First-principles data

GFN1-xTB (tight binding) predicts that Co₃GeSi₄ (R3) has an arithmetic mean of the Voigt and Reuss shear moduli of 21.29 GPa, a Hill Young's modulus E_H of 60.85 GPa, an elastic constant C11 of 188.6 GPa, an elastic constant C12 of 128.4 GPa, an elastic constant C13 of 119.8 GPa and an elastic constant C33 of 175.3 GPa.